Within PBEsol ΔSCF on r²SCAN+rVV10 geometries, a surface As atom (bonded to H and 3 Ga; 0.4 Å below the adsorbate-free surface's top heavy atom) beside reacted HBr (split into Br (on Ga) and H (on As)) on clean GaAs(110) (adsorbed at a surface density of 0.74 × 10¹⁴ per cm²) (remark: its lab check passed, but had no case like this; other products may be lower) is found to have a ΔEB(As 3d5/2) relative to the substrate line of 0.71 eV.